We ran r2SCAN+U on Tc8Mn3Cu3Ca2O24 [Pm-3] and found that its computed band gap is 0.3 eV.

We ran DD-r2SCANH with spin-orbit coupling on NbVO5 [Cm] and found that its computed band gap is 3.8 eV.

We ran GW (G₀W₀@r2SCAN) on PdSiS3 [Pbam] (start: r²SCAN) and found that its computed band gap is 2.4 eV.

We ran DFT-r2SCAN on Rh2FeH [Immm] and found that its computed band gap is 0.0 eV.